Computed values

When the point defect Re_In in rhombohedral ZnInGaO4 (IGZO) (space group R3m, rhombohedral) (ordered model, q = +1, spin moment 3 μB) is calculated with DFT (PBEsol), the distance from Re to O (the 3 nearest O) is 2.05 Å, the stretching force constant between Re and O (the 3 nearest O) is 7.7 eV/Å², the distance from Re to O (the 4th to 6th nearest O) is 2.05 Å and the stretching force constant between Re and O (the 4th to 6th nearest O) is 7.1 eV/Å².